CsVN$_{2}$ (space group Fd-3m, No. 227), neutral Cs self-interstitial, 32-atom supercell, referenced to the pure elements; MACE-MPA-0 (machine-learned potential); energy of formation: 5.07 eV
Mg$_{3}$Sn$_{5}$O$_{8}$ (space group Pm, No. 6), neutral Sn-site vacancy (site 5 of 5), 32-atom supercell, referenced to the pure elements; r2SCAN+D3(BJ); energy of formation: 1.87 eV
In$_{2}$B$_{2}$PAs$_{3}$ (space group Cm, No. 8), neutral B-site vacancy (site 1 of 2), 32-atom supercell, referenced to the pure elements; r2SCAN; energy of formation: -1.13 eV
LaCu$_{2}$F$_{8}$ (space group I422, No. 97), neutral interstitial Xe atom, 33-atom supercell, referenced to the pure elements; PBEsol; energy of formation: 1.35 eV
Ta$_{3}$TiC$_{3}$Si (space group Cm, No. 8), neutral Ti antisite on the Ta site (site 3 of 3), 24-atom supercell, referenced to the pure elements; PBEsol; energy of formation: -0.47 eV
ordered W$_{0.75}$Mo$_{0.25}$Mn$_{2}$ (space group P3m1, No. 156), neutral W antisite on the Mn site (site 1 of 4), 36-atom supercell, referenced to the pure elements; r2SCAN; energy of formation: 0.79 eV
WMo$_{2}$S$_{6}$ (space group Cm, No. 8), neutral Mo-site vacancy, 36-atom supercell, referenced to the pure elements; PET-OMat-S (machine-learned potential) (remark: doubtful: it includes the strain energy of another functional's geometry); energy of formation: 6.03 eV
Ga$_{3}$Al$_{5}$PAs$_{7}$ (space group Pm, No. 6), neutral As-site vacancy (site 7 of 7), 32-atom supercell, referenced to the pure elements; SCAN+rVV10 (remark: doubtful: it includes the strain energy of another functional's geometry); energy of formation: 4.07 eV
CaPb4S5 (space group I4/m), neutral Ca-on-Pb antisite, 40-atom cell, from the pure elements; HSE06 (remark: doubtful: it includes the strain energy of another functional's geometry); energy of formation: -3.41 eV
YSc$_{2}$Ga$_{3}$N$_{6}$ (space group C2/m, No. 12), neutral N-site vacancy (site 2 of 2), 36-atom supercell, referenced to the pure elements; HSE06 (remark: doubtful: it includes the strain energy of another functional's geometry); energy of formation: 3.69 eV
Sr$_{2}$Ag$_{5}$Ga$_{3}$ (space group P-4m2, No. 115), neutral Ga antisite on the Ag site (site 2 of 4), 30-atom supercell, referenced to the pure elements; LDA (remark: doubtful: it includes the strain energy of another functional's geometry); energy of formation: -0.31 eV
V$_{12}$Ga$_{3}$Sn (space group Pmmm, No. 47), neutral vanadium-site vacancy (site 4 of 5), 32-atom supercell, referenced to the pure elements; HSE06 (remark: doubtful: it includes the strain energy of another functional's geometry); energy of formation: 2.03 eV
NiBi$_{2}$O$_{6}$ (space group Pnnm, No. 58), neutral Ni self-interstitial, 36-atom supercell, referenced to the pure elements; HSE06 (remark: doubtful: it includes the strain energy of another functional's geometry); energy of formation: -4.16 eV
Ge9Si2C (space group P3m1), neutral Ge vacancy (site 7 of 9), 48-atom cell, from the pure elements; r2SCAN; energy of formation: 2.08 eV
Sc$_{3}$In$_{3}$Ga$_{2}$N$_{8}$ (space group C2/m, No. 12), neutral Ga antisite on the In site (site 1 of 2), 48-atom supercell, referenced to the pure elements; r2SCAN; energy of formation: -0.50 eV
Sr$_{2}$MgPt$_{4}$Ga$_{3}$ (space group P-4m2, No. 115), neutral Ga-site vacancy (8-fold site), 40-atom supercell, referenced to the pure elements; PBEsol; energy of formation: 1.90 eV
PtPd$_{6}$Au (space group P4/mmm, No. 123), neutral Pd-site vacancy (next to 4 Au and 8 Pd), 32-atom supercell, referenced to the pure elements; r2SCAN+SOC (remark: doubtful: it includes the strain energy of another functional's geometry); energy of formation: 1.05 eV
CaPdRhGe$_{2}$ (space group I-4m2, No. 119), neutral Rh antisite on the Ge site, 25-atom supercell, referenced to the pure elements; r2SCAN; energy of formation: 1.12 eV
Ir2Co2PtAl5 (space group C2/m), neutral Al vacancy (next to 6 Al, 3 Co, 3 Ir and 2 Pt), 30-atom cell, from the pure elements; r2SCAN; energy of formation: 2.61 eV
Re1 S8 V1 W2 (space group #44), neutral Re antisite on the S site (site 4 of 4), 24-atom cell, from the pure elements; r2SCAN+rVV10; energy of formation: 5.95 eV
MoPt$_{7}$ (space group I4/mmm, No. 139), neutral Pt antisite on the Mo site, supercell size: 40 atoms, chemical potential limit: Pt-rich; r2SCAN; energy of formation: -0.77 eV
PtNi$_{2}$Sn$_{4}$ (space group R-3m, No. 166), neutral Sn-site vacancy (10-fold site), 28-atom supercell, referenced to the pure elements; PET-MAD-S 1.6 (machine-learned potential); energy of formation: 1.35 eV
Zr$_{2}$MoGe$_{6}$ (space group C222, No. 21), neutral Mo-site vacancy, 36-atom supercell, referenced to the pure elements; HSE06 (remark: doubtful: it includes the strain energy of another functional's geometry); energy of formation: 2.73 eV
Ga$_{2}$Al$_{2}$P$_{3}$As (space group Pm, No. 6), neutral As-site vacancy, 32-atom supercell, referenced to the pure elements; PBEsol+D3(BJ) (remark: doubtful: it includes the strain energy of another functional's geometry); energy of formation: 3.60 eV
HfPd$_{4}$In$_{3}$ (space group I4/mmm, No. 139), neutral Pd antisite on the Hf site, 32-atom supercell, referenced to the pure elements; LDA (remark: doubtful: it includes the strain energy of another functional's geometry); energy of formation: 1.46 eV
KNa2ScBr6 (space group R3), neutral Na vacancy (site 2 of 2), 40-atom cell, from the pure elements; r2SCAN; energy of formation: 4.64 eV
HfZr$_{5}$N$_{3}$ (space group Cmmm, No. 65), neutral Zr-site vacancy (site 2 of 4), 36-atom supercell, referenced to the pure elements; PBEsol; energy of formation: 4.21 eV
CsYCdBr$_{6}$ (space group P312, No. 149), neutral Cs self-interstitial, 27-atom supercell, referenced to the pure elements; HSE06 (remark: doubtful: it includes the strain energy of another functional's geometry); energy of formation: -0.76 eV
Ca$_{3}$LaSn$_{12}$ (space group P4/mmm, No. 123), neutral Sn-site vacancy (site 3 of 5), 32-atom supercell, referenced to the pure elements; LDA (remark: doubtful: it includes the strain energy of another functional's geometry); energy of formation: 0.95 eV
ZrPd2Si2 (space group I4/mmm), neutral N interstitial, 25-atom cell, from the pure elements; PET-MAD-S 1.6 (machine-learned potential); energy of formation: 0.38 eV
Hf3PtS4Se4 (space group Cm), neutral S vacancy (site 1 of 4), 24-atom cell, from the pure elements; rev-vdW-DF2; energy of formation: 1.93 eV
Ta$_{3}$Si$_{2}$ (space group P4/mbm, No. 127), neutral Ta-site vacancy (6-fold site), supercell size: 30 atoms, chemical potential limit: Si-rich; SCAN (remark: doubtful: it includes the strain energy of another functional's geometry); energy of formation: 1.04 eV